Calculated properties

* clean (110) surface of tantalum, surface Ta atom (bonded to 10 Ta, and to N of the adsorbate; 0.1 Å above the adsorbate-free surface's top heavy atom) beside intact adsorbed aniline, coverage 0.81 per nm²: r²SCAN ΔSCF on r²SCAN+rVV10 geometries (remark: its lab check passed, but had no case like this) Ta 4f7/2 BE (vs. EF, one-point calibration to experiment) 22.18 eV, ΔEB(Ta 4f7/2) relative to the substrate line 0.62 eV, initial-state term of ΔEB(Ta 4f7/2) relative to the substrate line 0.72 eV, Ta 4f7/2 final-state shift vs. the substrate line -0.10 eV